First-principles data

- strontium dialuminate [C2/c], (110) surface plane, terminated by AlO over O: r2SCAN meta-GGA computed surface gap 3.38 eV
- Rb2VO(P2O7) [P212121], (011) surface, ending in O (out of 3 O) over 2 O (out of 3 O) and RbO: r2SCAN+U computed surface gap 1.26 eV
- SiO2 [P21/c], (001) surface, ending in O over SiO: r2SCAN meta-GGA computed surface gap 5.00 eV
- K2CdCr2O8·2H2O [P-1], (001) surface, ending in H over 2 O: r2SCAN meta-GGA computed surface gap 3.01 eV
- ZnCoPdO₄ [Imma], (101) surface plane, terminated by half a plane of Co over Zn: r2SCAN meta-GGA computed surface gap 0.00 eV
- wurtzstannite copper cadmium germanium sulfide, (110) surface plane, terminated by CdS over CuS: r2SCAN meta-GGA computed surface gap 0.81 eV
- La2MgPtO6 [P21/c], (010) surface, ending in 2 O over La: r2SCAN meta-GGA computed surface gap 0.89 eV
- M'-gadolinium tantalate, (11-1) surface plane, terminated by O over 2 O: r2SCAN meta-GGA computed surface gap 4.27 eV
- Ag₂GeS₃ [Cmc2₁], (110) surface plane, terminated by GeS₂ over Ag: r2SCAN meta-GGA computed surface gap 0.94 eV
- In₆WO₁₂ [R-3], (11-20) surface plane, terminated by In over O, O, In and O: r2SCAN meta-GGA computed surface gap 2.54 eV
- α-manganese molybdate, (110) surface plane, terminated by O over O and Mn₂O₄: r2SCAN+U computed surface gap 2.66 eV
- calcium carbide [I4/mmm], (310) surface plane, terminated by CaC₂ over CaC₂: r2SCAN meta-GGA computed surface gap 1.66 eV
- Sr₂C₃ [Fdd2], (010) surface plane, terminated by Sr over C: r2SCAN meta-GGA computed surface gap 0.98 eV
- MgHg2S3 [Imm2], (100) surface, ending in MgHg2S3 over MgHg2S3: r2SCAN+rVV10 computed surface gap 0.93 eV
- V2O5 [C2/m], (311) surface, ending in half a plane of O over V, half a plane of O and O: r2SCAN+rVV10 computed surface gap 1.91 eV
- RbMnP₂O₇ [P2₁/c], (100) surface plane, terminated by O over PO and 2 O: r2SCAN+U computed surface gap 0.91 eV
- BaCrP₂O₇ [P-1], (001) surface plane, terminated by BaO over PO₂: r2SCAN+U computed surface gap 2.52 eV
- lanthanum copper oxyselenide [P4/nmm], (001) surface plane, terminated by half a plane of Cu over Se: r2SCAN meta-GGA computed surface gap 1.66 eV
- magnesium telluride [P4₂/mnm], (001) surface plane, terminated by MgTe over MgTe: r2SCAN+rVV10 computed surface gap 3.06 eV
- Rh2O3(II)-type alumina, (101) surface plane, terminated by O over Al: r2SCAN meta-GGA computed surface gap 5.35 eV